With HSE06, we obtain for an added O atom (bonded to 1 O at 1.46 Å and 1 In at 2.21 Å with an angle of 104°; 3.2 Å into the amorphous InGaZnO4 from the interface) at interstitial O (charge 0; 3.2 Å into the amorphous InGaZnO4 from the interface) in a stack of a-SiO2 on a-InGaZnO4 (remark: one small model of the interface; includes a wider rearrangement of the stack) an intrinsic-atomic-orbital (IAO) charge of O (ground state) of -0.50 e.